Simulation summary

## LiCNS (Pnma), Se substituting for S, 1 in 16
hybrid DFT (HSE06) results
lattice parameter a: 12.62 Å
b-axis length: 3.716 Å
lattice constant c: 5.307 Å
average distance from the impurity site to its closest neighbour: 1.779 Å
change in average atomic volume: 0.817 %

## nickel silver sulfide Ni6AgS8 (R-3)
DFT (r2SCAN) results
lattice parameter a: 9.049 Å
lattice constant c: 10.19 Å

## In6N3PAs2 (P3m1)
DFT (r2SCAN) results
lattice parameter a: 3.869 Å
lattice constant c: 19.53 Å

## indium gallium telluride InGaTe (P3m1)
DFT (r2SCAN) results
lattice parameter a: 4.229 Å
lattice constant c: 5.323 Å
D_calc: 6.288 g/cm^3
mean nearest-neighbour distance: 2.942 Å
shortest interatomic distance d_min: 2.916 Å